GeSi$_{2}$O$_{6}$ (space group C222, No. 21) (constrained to the SnSi$_{2}$O$_{6}$ lattice) was studied in PBE, where its computed bandgap equals 3.46 eV. Within GFN1-xTB (tight binding), 19H-SiC (space group P3m1) (+1% biaxial strain in the (10-10) plane, other dimensions held) (remark: doubtful) is found to have an average electron effective mass of 0.62 m_0. As measured, unstrained SiC (alpha, wurtzite, P63mc) has an electron mass of 0.6 m_e (300 K). Within PBEsol, Sc6MgCdC2 (space group Fm-3m) (+3% biaxial strain in the (001) plane) is found to have a ρ$_{calc}$ of 3.689 g/cm³, a mean nearest-neighbour distance of 2.466 angstrom, a minimum first-shell coordination distance d$_{min}$ of C of 2.216 angstrom, a longest center-to-vertex distance in the C coordination polyhedron of 2.338 angstrom and a strain perpendicular to the (001) plane of -2.381 %. NbZrHf$_{2}$S$_{8}$ (space group P$\bar{3}$m1, No. 164) was studied in rev-vdW-DF2, where its DOS within ~0.4 eV of E$_{F}$ equals 0.221 states/eV per atom. Within GFN1-xTB (tight binding), NbSSe (space group P$\bar{3}$m1, No. 164) is found to have a DOS within ~0.2 eV of E$_{F}$ of 1.445 states/eV per atom. Within PBEsol, TiTaSi4 (space group F222) (-2% biaxial strain in the (010) plane) is found to have a DOS within ~0.2 eV of E$_{F}$ of 0.256 states/eV per atom, an E$_{strained}$ − E$_{unstrained}$ of 19.41 meV/atom and an average in-plane normal stress (+ tensile, − compressive) of -11.14 GPa. Within PBEsol, Sn$_{2}$GeSeTe$_{2}$ (space group P3m1, No. 156) (biaxial ε$_{∥}$ = +1%, (0001) plane) is found to have a unit cell dimension a of 4.305 angstrom, a c-axis lattice parameter of 10.52 angstrom, a ρ$_{calc}$ of 6.335 g/cm³, a mean nearest-neighbour distance of 2.943 angstrom, a minimum first-shell coordination distance d$_{min}$ of Te of 2.899 angstrom and a longest center-to-vertex distance in the Te coordination polyhedron of 3.234 angstrom. Within PBE, Fe$_{8}$TaHf$_{3}$ (space group P3m1, No. 156) is found to have a unit cell dimension a of 4.905 angstrom and a c-axis lattice parameter of 7.992 angstrom. Within PBEsol, BPO4 (space group P1) (-1% biaxial strain in the (001) plane) is found to have a hole effective mass m$_{h}$* harmonically averaged over directions of 4.481 m_0, an E$_{strained}$ − E$_{unstrained}$ of 1.064 meV/atom and an average in-plane normal stress (+ tensile, − compressive) of -1.554 GPa. Within PBE, SnHfS$_{3}$O (space group Cm, No. 8) (uniaxially strained by +3.6% along [010], zero transverse strain) is found to have a hole effective mass m$_{h}$* harmonically averaged over directions of 1.179 m_0, an E$_{strained}$ − E$_{unstrained}$ of 10.64 meV/atom and a uniaxial stress (+ tensile, − compressive) of 4.285 GPa. Within PBE, ZrPbSc$_{2}$O$_{6}$ (space group R32, No. 155) is found to have an average electron effective mass of 0.76 m_0. ZnMg$_{5}$O$_{6}$ (space group C2/m, No. 12) (uniaxially strained by -3.6% along [100], zero transverse strain) was studied in LDA, where its average electron effective mass equals 0.35 m_0. ZnKCO$_{3}$F (space group P$\bar{6}$m2, No. 187) was studied in LDA, where its heat of formation equals -1.95 eV per atom. Al$_{3}$ScO$_{6}$ (space group P$\bar{3}$m1, No. 164) (-3% biaxial (0001) strain at constant perpendicular cell length) was studied in PET-MAD-S 1.6 (machine-learned potential), where its E$_{strained}$ − E$_{unstrained}$ equals 32.13 meV/atom and its average in-plane normal stress (+ tensile, − compressive) equals -19.05 GPa. Within PBEsol+D3(BJ), KF (space group Fm-3m) (+0.8% biaxial strain in the (001) plane) is found to have an E$_{strained}$ − E$_{unstrained}$ of 0.693 meV/atom and an average in-plane normal stress (+ tensile, − compressive) of 0.748 GPa. Within r2SCAN, wurtzite indium nitride (biaxial ε$_{∥}$ = -1.5%, (10$\bar{1}$0) plane) is found to have a c-axis lattice parameter of 5.641 angstrom, a ρ$_{calc}$ of 6.955 g/cm³, a mean nearest-neighbour distance of 2.152 angstrom, a minimum first-shell coordination distance d$_{min}$ of In of 2.152 angstrom, a longest center-to-vertex distance in the In coordination polyhedron of 2.160 angstrom and a strain perpendicular to the (10$\bar{1}$0) plane of 1.372 %. Experiment gives unstrained InN (P63mc) a = 3.533, c = 5.693 Å (300 K). Experiment gives unstrained InN (wurtzite, P63mc) a density of 6.88 g/cm³ (300 K).